formula & case & method & remark & energy of mixing from SnSO4 and SnSeO4 as such sheets [meV/atom] \\
\hline
O$_{8}$SSeSn$_{2}$ & 2D form & optB88-vdW & doubtful: it includes the strain energy of another functional's geometry & 1.911 \\